Calculated properties

Formula & Symmetry & System & Functional & Remark & Result \\
\hline
Mg$_6$Ga$_3$Si$_2$Ge & C2, No. 5 & (001) plane strained biaxially by -2.4%, remaining dimensions unchanged & r2SCAN & - & lowest ω$_{opt}$(Γ) (< 0 if imaginary) 86.81 cm⁻¹ \\
Rb$_2$PdH$_6$ & Fm-3m, No. 225 & uniaxial strain ε = +0.8% along [110] & PBEsol & - & lowest ω$_{opt}$(Γ) (< 0 if imaginary) 73.74 cm⁻¹; mean electronic dielectric constant ε$_∞$ 2.844; orientationally averaged refractive index in the long-wavelength limit 1.687 \\
WAlC$_2$ & P3m1, No. 156 & - & HSE06 & - & lowest ω$_{opt}$(Γ) (< 0 if imaginary) 186.5 cm⁻¹ \\
LuCuO$_2$ & P6$_3$/mmc, No. 194 & -1% equibiaxial strain in (10-10) & PBEsol & - & lowest ω$_{opt}$(Γ) (< 0 if imaginary) 23.50 cm⁻¹; mean electronic dielectric constant ε$_∞$ 5.279; orientationally averaged refractive index in the long-wavelength limit 2.298 \\
MgTiCuZn & F-43m, No. 216 & - & PBEsol & - & lowest ω$_{opt}$(Γ) (< 0 if imaginary) 128.6 cm⁻¹ \\
CdCoCu$_4$O$_6$ & Pmm2, No. 25 & - & PBEsol & not the ground state & lowest ω$_{opt}$(Γ) (< 0 if imaginary) 64.97 cm⁻¹ \\
B2AsN & P-4m2 & at 4 GPa & SG4 & - & lowest ω$_{opt}$(Γ) (< 0 if imaginary) 294.0 cm⁻¹ \\
CaCuTeF & P4/nmm, No. 129 & (001) plane strained biaxially by +1.5%, remaining dimensions unchanged & r2SCAN & - & lowest ω$_{opt}$(Γ) (< 0 if imaginary) 20.91 cm⁻¹ \\
PbZn$_3$Hg$_2$S$_5$Se & Cm, No. 8 & - & HSE06 & - & lowest ω$_{opt}$(Γ) (< 0 if imaginary) 21.26 cm⁻¹ \\
ordered Sc$_{0.4}$In$_{0.4}$Al$_{0.2}$N & R3m, No. 160 & under an applied pressure of 8 GPa & r2SCAN & - & lowest ω$_{opt}$(Γ) (< 0 if imaginary) 92.87 cm⁻¹; mean electronic dielectric constant ε$_∞$ 7.472; orientationally averaged refractive index in the long-wavelength limit 2.733; extraordinary minus ordinary refractive index -0.034 \\
SrYAgSe3 & Cmcm & - & PET-MAD-S 1.6+D3(BJ) (machine-learned potential) & - & lowest ω$_{opt}$(Γ) (< 0 if imaginary) 43.88 cm⁻¹ \\
Cu2ThSb2 & P-3m1 & on the lattice of Na2ThSb2 & PBEsol & - & lowest ω$_{opt}$(Γ) (< 0 if imaginary) 95.00 cm⁻¹ \\
NbW$_3$Se$_7$Te & P3m1, No. 156 & - & r2SCAN+D3(BJ) & - & lowest ω$_{opt}$(Γ) (< 0 if imaginary) 15.05 cm⁻¹ \\
Ba$_2$Pd & I4/mmm, No. 139 & - & AM05 & - & lowest ω$_{opt}$(Γ) (< 0 if imaginary) 33.67 cm⁻¹ \\
SrHSCl & P63mc & - & r2SCAN & - & lowest ω$_{opt}$(Γ) (< 0 if imaginary) 21.47 cm⁻¹; mean electronic dielectric constant ε$_∞$ 2.704; orientationally averaged refractive index in the long-wavelength limit 1.645; extraordinary minus ordinary refractive index -0.087 \\
CsLaTl$_2$I$_6$ & R3, No. 146 & - & HSE06 & - & lowest ω$_{opt}$(Γ) (< 0 if imaginary) 20.71 cm⁻¹ \\